Calculated properties

r2SCAN+rVV10 predicts that Cu5 Ru1 [Cmmm, No. 65] has a calculated energy gap of 0.00 eV.

PBEsol predicts that Ca2 Cd1 Pd2 [C2/m, No. 12] has a density of states N(E) averaged over approximately E_F ± 0.4 eV of 0.426 states/eV per atom and a maximum phonon frequency at Γ (simulation cell) of 212.1 cm-1.